Calculations on hexagonal Ca₃N in P6₃/mcm with r2SCAN+rVV10, for the best-conducting or the mean polarisation yield a lowest plasmon energy for the electric field along the most conductive direction or averaged over directions of 2.12 eV.
With r2SCAN+rVV10, for the best-conducting or the mean polarisation, we obtain for orthorhombic Sc₃Ga₄ in Immm (remark: above a zero of ε1 at 2.63 eV that is too damped to count) a lowest plasmon energy for the electric field along the most conductive direction or averaged over directions of 14.81 eV.
With r2SCAN, for the best-conducting or the mean polarisation, we obtain for rhombohedral Sc₅SbTe₄ in R-3m (remark: above a zero of ε1 at 1.52 eV that is too damped to count) a lowest plasmon energy for the electric field along the most conductive direction or averaged over directions of 16.59 eV.
With r2SCAN, for the best-conducting or the mean polarisation, we obtain for tetragonal ThRu₂Ge₂ in I4/mmm (remark: above a zero of ε1 at 1.74 eV that is too damped to count) a lowest plasmon energy for the electric field along the most conductive direction or averaged over directions of 16.35 eV.